First-principles data

formula & space group & case & theory & remark & surface energy [J/m2] \\
\hline
Sc4ZnC2Bi & P-6m2 & (11-20) surface, 8.4 Å film & HSE06 & doubtful: it includes the strain energy of another functional's geometry & 1.30 \\
RuPdGa$_{2}$(110) surface & #123 & 4.3-Å-thick slab & r2SCAN & - & 1.59 \\